| crystal | space group | case | theory | remark | result |
|---|---|---|---|---|---|
| copper(I) gallium oxide | R3m, no. 160 | - | rev-vdW-DF2 | - | electronic density of states near the Fermi level (within about 0.2 eV) 0.376 states/eV per atom; Fermi velocity averaged over the Fermi surface 1.703 10⁵ m/s |
| NaNbN2 | R-3m | +2% uniaxial strain along [1-100], other dimensions held | DFT-PBE | - | calculated energy gap 1.0 eV |
| Pb2MnHgO4 | P4/mmm, no. 123 | at 2.5 GPa | DFT-HSE06 | - | magnetic moment per atom 0.0 μB per atom |
| PtGe3S2Se2 | Imm2 | - | rVV10 | - | electronic density of states near the Fermi level (within about 0.2 eV) 0.283 states/eV per atom |
| YAl3O6 | R3, no. 146 | - | TPSS | doubtful | directional harmonic mean hole mass ⟨1/mh*⟩⁻¹ 1.043 m0 |
| ordered Zn0.5Cd0.5SiO3 | Cm, no. 8 | - | HSE06@PBE | - | calculated minimum vertical band gap 3.144 eV |
| ordered In0.6Ga0.4Sb0.6As0.4 | Imm2, no. 44 | - | DFT-r2SCAN | doubtful: it includes the strain energy of another functional's geometry | heat of formation -0.3 eV/atom |
| CuNi4GaSe8 | F-43m, no. 216 | - | DFT-PBE | doubtful: it includes the strain energy of another functional's geometry | heat of formation -0.2 eV/atom |
| InAlO3 | - | freestanding sheet, on the lattice of GaAlO3 | LAK | - | conduction-band effective mass 0.58 m0 |
| Li2AuP | P63/mmc, no. 194 | -1.2% biaxial strain in the (0001) plane | DFT-PBEsol | - | unit-cell parameter a 4.181 Å; c-axis lattice parameter 7.761 Å; density 6.836 g/cm3; ⟨dNN⟩ 2.490 Å; minimum distance from Au to its nearest neighbors 2.414 Å; largest Au–ligand distance in the first coordination shell 2.414 Å |
| Fe3CoPt4Ni4 | Pmm2, no. 25 | - | WC | - | electronic density of states near the Fermi level (within about 0.4 eV) 0.930 states/eV per atom; DOS spin polarization near EF -50.39 %; maximum local spin moment 3.069 μB |
| Mg2STe | P3m1 | +2% biaxial strain in the (11-20) plane | DFT-PBEsol | - | V/N 28 Å³/atom |